First-principles data

kesterite-type Cu₂ZnGeTe₄, (110) biaxial strain, ε = +1%; BEEF-vdW; average volume per atom 29 Å3/atom
Ga3BP4 [R3m], +1% uniaxial strain along [0001]; PET-MAD-S 1.6 (machine-learned potential); average volume per atom 18 Å3/atom
Ta4GaSi [I422]; DFT-PBEsol; average volume per atom 16 Å3/atom
Sc2NiGa3 [P3m1]; r2SCAN+rVV10; average volume per atom 17 Å3/atom